In experiments on NiO (rock salt, Fm-3m), the ordered moment is 2 μB (for Ni). r²SCAN gives rock salt NiO ((001)-layered antiferromagnetic order) a highest spin moment of any atom of 1.710 μ_B.
r²SCAN gives NiOF$_{3}$ [C2/m] (-2.4% strain applied along the [010] axis) a highest spin moment of any atom of 2.044 μ_B.